Formula, Symmetry, Case, Functional, Remark, Result
HfRuGe, P-62m, r2SCAN structure, PBEsol + Boltzmann transport with a constant mean free path, the same calculation in r2SCAN missed its lab check; so anisotropic that a polycrystal's value can lie far from the mean, apparent Hall density at T = 295 K based on the magnitude of the average RH 0.745 ×10²² cm⁻³
Au1 Sb2, "Pa3̄, No. 205", r2SCAN structure, r²SCAN + Boltzmann transport with a constant mean free path, "this method missed its lab check; the bands' parts of the mean Hall coefficient nearly cancel, so unequal scattering could change even its sign", apparent Hall density at T = 295 K based on the magnitude of the average RH 5.86 ×10²² cm⁻³; Hall mobility at 295 K normalized to a 1 nm mean free path 0.640 cm²/Vs
C1 Lu3 Tl1, "Pm3̄m, No. 221", r2SCAN structure, r²SCAN + spin-orbit coupling + Boltzmann transport with a constant mean free path, "the same calculation in r2SCAN missed its lab check; its Fermi surface is small, so slight doping could change this greatly", apparent Hall density at T = 295 K based on the magnitude of the average RH 0.0196 ×10²² cm⁻³; Hall mobility at 295 K normalized to a 1 nm mean free path 9.11 cm²/Vs
Ge1 Lu1 Ni1, "Pnma, No. 62", "r2SCAN structure, axes b < a < c", PBEsol + Boltzmann transport with a constant mean free path, the same calculation in r2SCAN missed its lab check; so anisotropic that a polycrystal's value can lie far from the mean, apparent Hall density at T = 295 K based on the magnitude of the average RH 2.62 ×10²² cm⁻³; Hall mobility at 295 K normalized to a 1 nm mean free path 1.49 cm²/Vs
Nb2 Se3, "P2₁/m, No. 11", "r2SCAN structure, axes b < a < c", r²SCAN + spin-orbit coupling + Boltzmann transport with a constant mean free path, the same calculation in r2SCAN missed its lab check; so anisotropic that a polycrystal's value can lie far from the mean, apparent Hall density at T = 295 K based on the magnitude of the average RH 3.43 ×10²² cm⁻³; Hall mobility at 295 K normalized to a 1 nm mean free path 0.378 cm²/Vs
Nb2CAs MAX phase, P63/mmc, r2SCAN structure, PBEsol + Boltzmann transport with a constant mean free path, the same calculation in r2SCAN missed its lab check, apparent Hall density at T = 295 K based on the magnitude of the average RH 6.41 ×10²² cm⁻³; Hall mobility at 295 K normalized to a 1 nm mean free path 0.777 cm²/Vs
La1 Ni1 P1, "P6₃/mmc, No. 194", r2SCAN structure, PBEsol + Boltzmann transport with a constant mean free path, the same calculation in r2SCAN missed its lab check; so anisotropic that a polycrystal's value can lie far from the mean, apparent Hall density at T = 295 K based on the magnitude of the average RH 6.35 ×10²² cm⁻³; Hall mobility at 295 K normalized to a 1 nm mean free path 0.389 cm²/Vs
T2-phase Ta₅GeB₂, -, r2SCAN structure, HSE06 + Boltzmann transport with a constant mean free path, the same calculation in r2SCAN missed its lab check, apparent Hall density at T = 295 K based on the magnitude of the average RH 1.37 ×10²² cm⁻³; Hall mobility at 295 K normalized to a 1 nm mean free path 2.37 cm²/Vs
Ca1 Pt1 Si1, "P2₁3, No. 198", r2SCAN structure, HSE06 + Boltzmann transport with a constant mean free path, the same calculation in r2SCAN missed its lab check, apparent Hall density at T = 295 K based on the magnitude of the average RH 0.684 ×10²² cm⁻³; Hall mobility at 295 K normalized to a 1 nm mean free path 2.42 cm²/Vs
LaPtGe, I41md, r2SCAN structure, LAK + Boltzmann transport with a constant mean free path, the same calculation in r2SCAN missed its lab check, apparent Hall density at T = 295 K based on the magnitude of the average RH 2.79 ×10²² cm⁻³; Hall mobility at 295 K normalized to a 1 nm mean free path 1.00 cm²/Vs
B4 Os1 Y1, "Pbam, No. 55", "r2SCAN structure, axes c < a < b", r²SCAN + spin-orbit coupling + Boltzmann transport with a constant mean free path, the same calculation in r2SCAN missed its lab check, apparent Hall density at T = 295 K based on the magnitude of the average RH 0.710 ×10²² cm⁻³; Hall mobility at 295 K normalized to a 1 nm mean free path 2.77 cm²/Vs
In1 Pt2 Sc1, "Fm3̄m, No. 225", r2SCAN structure, LAK + Boltzmann transport with a constant mean free path, the same calculation in r2SCAN missed its lab check; the lattice has imaginary phonons at 295 K in one or more functionals, apparent Hall density at T = 295 K based on the magnitude of the average RH 20.5 ×10²² cm⁻³; Hall mobility at 295 K normalized to a 1 nm mean free path 0.319 cm²/Vs
B4 Ca2 Rh5, "Fmmm, No. 69", "r2SCAN structure, axes a < b < c", PBEsol + Boltzmann transport with a constant mean free path, the same calculation in r2SCAN missed its lab check, apparent Hall density at T = 295 K based on the magnitude of the average RH 1.29 ×10²² cm⁻³; Hall mobility at 295 K normalized to a 1 nm mean free path 2.70 cm²/Vs
Ca1 In1 Rh1, "Pnma, No. 62", "r2SCAN structure, axes b < a < c", HSE06 + Boltzmann transport with a constant mean free path, the same calculation in r2SCAN missed its lab check, apparent Hall density at T = 295 K based on the magnitude of the average RH 2.11 ×10²² cm⁻³; Hall mobility at 295 K normalized to a 1 nm mean free path 2.00 cm²/Vs
C4 Lu4 Ni13, "Cmmm, No. 65", "r2SCAN structure, axes c < a < b", HSE06 + Boltzmann transport with a constant mean free path, the same calculation in r2SCAN missed its lab check, apparent Hall density at T = 295 K based on the magnitude of the average RH 11.4 ×10²² cm⁻³; Hall mobility at 295 K normalized to a 1 nm mean free path 0.201 cm²/Vs
Nb5 Si3, "I4/mcm, No. 140", r2SCAN structure, r²SCAN + Boltzmann transport with a constant mean free path, this method missed its lab check, apparent Hall density at T = 295 K based on the magnitude of the average RH 1.21 ×10²² cm⁻³; Hall mobility at 295 K normalized to a 1 nm mean free path 2.90 cm²/Vs
high-temperature LaIr₂Si₂, -, r2SCAN structure, LAK + Boltzmann transport with a constant mean free path, the same calculation in r2SCAN missed its lab check; so anisotropic that a polycrystal's value can lie far from the mean, apparent Hall density at T = 295 K based on the magnitude of the average RH 2.39 ×10²² cm⁻³; Hall mobility at 295 K normalized to a 1 nm mean free path 1.73 cm²/Vs
B6 Ni12 Sr1, "R3̄m, No. 166", r2SCAN structure, LAK + Boltzmann transport with a constant mean free path, the same calculation in r2SCAN missed its lab check, apparent Hall density at T = 295 K based on the magnitude of the average RH 5.93 ×10²² cm⁻³; Hall mobility at 295 K normalized to a 1 nm mean free path 0.745 cm²/Vs
Ca5 Hg3, "I4/mcm, No. 140", r2SCAN structure, HSE06 + Boltzmann transport with a constant mean free path, the same calculation in r2SCAN missed its lab check, apparent Hall density at T = 295 K based on the magnitude of the average RH 1.85 ×10²² cm⁻³; Hall mobility at 295 K normalized to a 1 nm mean free path 1.56 cm²/Vs
P1 Rh2, "Fm3̄m, No. 225", r2SCAN structure, r²SCAN + spin-orbit coupling + Boltzmann transport with a constant mean free path, the same calculation in r2SCAN missed its lab check, apparent Hall density at T = 295 K based on the magnitude of the average RH 2.54 ×10²² cm⁻³; Hall mobility at 295 K normalized to a 1 nm mean free path 2.55 cm²/Vs
1T'-TaTe₂, -, "r2SCAN structure, axes b < c < a", LAK + Boltzmann transport with a constant mean free path, "the same calculation in r2SCAN missed its lab check; without dispersion, so weakly bound layers or chains may lie too far apart; so anisotropic that a polycrystal's value can lie far from the mean", apparent Hall density at T = 295 K based on the magnitude of the average RH 0.982 ×10²² cm⁻³; Hall mobility at 295 K normalized to a 1 nm mean free path 1.64 cm²/Vs
Ga1 Ni1 Y1, "Pnma, No. 62", "r2SCAN structure, axes b < a < c", r²SCAN + Boltzmann transport with a constant mean free path, this method missed its lab check, apparent Hall density at T = 295 K based on the magnitude of the average RH 2.25 ×10²² cm⁻³; Hall mobility at 295 K normalized to a 1 nm mean free path 1.75 cm²/Vs
Au1 La1 Sb1, "P6₃/mmc, No. 194", r2SCAN structure, PBEsol + Boltzmann transport with a constant mean free path, "the same calculation in r2SCAN missed its lab check; without dispersion, so weakly bound layers or chains may lie too far apart; its Fermi surface is small, so slight doping could change this greatly", apparent Hall density at T = 295 K based on the magnitude of the average RH 0.0301 ×10²² cm⁻³; Hall mobility at 295 K normalized to a 1 nm mean free path 7.40 cm²/Vs
La3HfSb5, P63/mcm, r2SCAN structure, r²SCAN + spin-orbit coupling + Boltzmann transport with a constant mean free path, "the same calculation in r2SCAN missed its lab check; without dispersion, so weakly bound layers or chains may lie too far apart; may not be converged; so anisotropic that a polycrystal's value can lie far from the mean", apparent Hall density at T = 295 K based on the magnitude of the average RH 0.381 ×10²² cm⁻³; Hall mobility at 295 K normalized to a 1 nm mean free path 3.77 cm²/Vs
In4 Sr1, "I4/mmm, No. 139", r2SCAN structure, r²SCAN + spin-orbit coupling + Boltzmann transport with a constant mean free path, the same calculation in r2SCAN missed its lab check; so anisotropic that a polycrystal's value can lie far from the mean, apparent Hall density at T = 295 K based on the magnitude of the average RH 0.579 ×10²² cm⁻³; Hall mobility at 295 K normalized to a 1 nm mean free path 3.58 cm²/Vs
Au1 Li2 Sn2, "I4₁/amd, No. 141", r2SCAN structure, r²SCAN + spin-orbit coupling + Boltzmann transport with a constant mean free path, the same calculation in r2SCAN missed its lab check, apparent Hall density at T = 295 K based on the magnitude of the average RH 1.25 ×10²² cm⁻³; Hall mobility at 295 K normalized to a 1 nm mean free path 2.43 cm²/Vs
HgPt2Se3, P-3m1, r2SCAN structure, PBEsol + Boltzmann transport with a constant mean free path, the same calculation in r2SCAN missed its lab check, apparent Hall density at T = 295 K based on the magnitude of the average RH 0.341 ×10²² cm⁻³; Hall mobility at 295 K normalized to a 1 nm mean free path 2.62 cm²/Vs
Hf1 Se1 Si1, "P4/nmm, No. 129", r2SCAN structure, r²SCAN + Boltzmann transport with a constant mean free path, this method missed its lab check; so anisotropic that a polycrystal's value can lie far from the mean, apparent Hall density at T = 295 K based on the magnitude of the average RH 0.339 ×10²² cm⁻³; Hall mobility at 295 K normalized to a 1 nm mean free path 5.85 cm²/Vs
Nb₄AlC₃ MAX phase, -, r2SCAN structure, HSE06 + Boltzmann transport with a constant mean free path, the same calculation in r2SCAN missed its lab check; so anisotropic that a polycrystal's value can lie far from the mean, apparent Hall density at T = 295 K based on the magnitude of the average RH 0.673 ×10²² cm⁻³; Hall mobility at 295 K normalized to a 1 nm mean free path 4.03 cm²/Vs
Bi2 Pd3 S2, "C2/m, No. 12", "r2SCAN structure, axes c < b < a", r²SCAN + Boltzmann transport with a constant mean free path, "this method missed its lab check; the bands' parts of the mean Hall coefficient nearly cancel, so unequal scattering could change even its sign; so anisotropic that a polycrystal's value can lie far from the mean", apparent Hall density at T = 295 K based on the magnitude of the average RH 4.57 ×10²² cm⁻³; Hall mobility at 295 K normalized to a 1 nm mean free path 0.555 cm²/Vs
Nb3 Si1, "I4̄, No. 82", r2SCAN structure, LAK + Boltzmann transport with a constant mean free path, the same calculation in r2SCAN missed its lab check, apparent Hall density at T = 295 K based on the magnitude of the average RH 26.3 ×10²² cm⁻³; Hall mobility at 295 K normalized to a 1 nm mean free path 0.0667 cm²/Vs
ε-Cu3Sn, Pmmn, "r2SCAN structure, axes a < c < b", r²SCAN + spin-orbit coupling + Boltzmann transport with a constant mean free path, the same calculation in r2SCAN missed its lab check, apparent Hall density at T = 295 K based on the magnitude of the average RH 4.84 ×10²² cm⁻³; Hall mobility at 295 K normalized to a 1 nm mean free path 1.32 cm²/Vs